Calculated properties

PdNiF2 in R-3m, No. 166, (11-20) surface, film thickness 4.3 Å
functional: HSE06 hybrid DFT
remark: doubtful
EA: 3.5 eV

Y2IrNiAl in Imm2, No. 44, neutral nickel-site vacancy, supercell of 30 atoms
functional: BEEF-vdW
density of electronic states g(E) within roughly 0.4 eV on either side of the Fermi level: 0.767 states/eV per atom